Computed values

With r2SCAN, we obtain for Ca2Pt3Si [R-3m] a highest phonon energy ħω_max of 39 meV.
Calculations on Y5GaSe4 [I4/m, no. 87] with r2SCAN yield a highest phonon energy ħω_max of 26 meV.
Calculations on Ni2AuSn4 [R-3m, no. 166] with PBEsol+SOC yield a highest phonon energy ħω_max of 26 meV.
With PBEsol on HSE06 bands+SOC, we obtain for electrons in h-GaTe a highest phonon energy ħω_max of 35 meV.
Calculations on Nb3Te2 [I4/mmm, no. 139] with r2SCAN yield a highest phonon energy ħω_max of 33 meV.
Calculations on L12 MgAg3 with r2SCAN yield a highest phonon energy ħω_max of 27 meV.
Calculations on Sc3Sb2Te [Immm] with PBEsol+SOC yield a highest phonon energy ħω_max of 28 meV.
With PBEsol on HSE06 bands, we obtain for electrons in chalcopyrite CdSiAs2 [I-42d, no. 122] a highest phonon energy ħω_max of 50 meV.
Calculations on Sc3ZrN4 [Cmmm] with r2SCAN yield a highest phonon energy ħω_max of 78 meV.
With r2SCAN, we obtain for NbNi3 [Pmmn] a highest phonon energy ħω_max of 35 meV.
With r2SCAN, we obtain for PdTe2 [P-3m1] a highest phonon energy ħω_max of 22 meV.
With r2SCAN, we obtain for Pd3B [Pnma, no. 62] a highest phonon energy ħω_max of 67 meV.
Calculations on BaPtGe [P2_13, no. 198] with r2SCAN yield a highest phonon energy ħω_max of 29 meV.
Calculations on V3GaC [Cmcm, no. 63] with r2SCAN yield a highest phonon energy ħω_max of 86 meV.
With r2SCAN, we obtain for Heusler MgNi2In a highest phonon energy ħω_max of 36 meV.
Calculations on Nb2Se [C2/m, no. 12] with r2SCAN yield a highest phonon energy ħω_max of 32 meV.
Calculations on 4H-Au [P6_3/mmc, no. 194] with r2SCAN yield a highest phonon energy ħω_max of 18 meV.
Calculations on ScAg2 [I4/mmm, no. 139] with r2SCAN yield a highest phonon energy ħω_max of 30 meV.
Calculations on CaPtIn2 [Cmcm, no. 63] with r2SCAN yield a highest phonon energy ħω_max of 25 meV.
Calculations on potassium-intercalated graphite (KC8) with r2SCAN yield a highest phonon energy ħω_max of 190 meV.
Calculations on HfRhIrZn [F-43m, no. 216] with PBEsol+SOC yield a highest phonon energy ħω_max of 26 meV.
With PBEsol on HSE06 bands, we obtain for electrons in ordered Ga0.75Al0.25N [Cm, no. 8] a highest phonon energy ħω_max of 99 meV.
Calculations on La3NiPt2In3 [P-62m, no. 189] with r2SCAN yield a highest phonon energy ħω_max of 24 meV.
With r2SCAN, we obtain for Mg3Pd [P6_3cm, no. 185] a highest phonon energy ħω_max of 39 meV.